Calculated properties

Compound; Symmetry; System; experimental value; Functional; Surface energy [J/m2]
(001)-oriented InAs surface; P4_2/mnm, no. 136; 10.8 Å thin film; InAs (F-43m): surface energy 0.43 J/m² (single crystal, (110) face, indentation); HSE06; 0.50